Calculated properties

## In2Pd3Sc2 (R-3m, #166)
HSE results
theoretical bandgap energy: 0.00 eV

## Al2GaP3 (P3m1, #156), under biaxial strain of -3.6% in the (0001) plane, other dimensions fixed
GFN1-xTB (tight binding) results
ΔE vs. the undeformed cell: 32.40 meV/atom
average in-plane stress (tensile positive): -7.377 GPa

## GaPt2Sc (I4/mmm, #139)
vdW-DF-cx results
DOS within ~0.2 eV of EF: 0.365 states/eV per atom
mean magnitude of the group velocity on the Fermi surface: 2.999 10⁵ m/s

## In3GaP3As (Pm)
N12-SX results
volume: 24.7 Å³ per atom

## LuCaS2 (P4/mmm, #123)
r²SCAN results
elastic Debye temperature θD: 383.2 K

## Cd2ZnS2Se (P1, #1)
HSE results
ρ: 5.472 g cm⁻³
mean NN distance: 2.469 angstrom
lattice parameter a: 4.002 angstrom
unit cell dimension b: 6.999 angstrom
cell length c: 10.20 angstrom
average distance from the Zn site to its 2 nearest neighbors: 2.407 angstrom

## Ga2Ni2ScLa (P-3m1, #164)
HISS+SOC results
volume: 18.3 Å³ per atom

## TaAg2PO6 (P-1, #2)
GGA-PBEsol results
hole effective mass (harmonic mean over directions): 2.745 m0
arithmetic mean of the Voigt and Reuss shear moduli: 25.69 GPa
VRH Young's modulus: 68.73 GPa
highest Gamma-point phonon wavenumber of the calculated cell: 1060 1/cm
isotropic Poisson ratio (VRH): 0.338
longitudinal wave speed cL in a polycrystal: 4.044 km s⁻¹

## HgMg5O6 (Amm2, #38)
r²SCAN results
ΔHf: -2.43 eV per atom

## ZnPtPdSc (F-43m, #216)
HSE results
remark: without LO-TO splitting
highest Γ-point phonon frequency: 239 1/cm

## Ca2Sb2O7 (P-1, #2)
GGA-PBEsol results
speed of sound (shear waves, polycrystal): 2.630 km s⁻¹
elastic Debye temperature θD: 357.4 K

## LiSrAs (P4/nmm), on the lattice of LiSrP
HISS+SOC results
frequency of the lowest Γ-point optical mode (negative values denote imaginary frequencies): 99.50 1/cm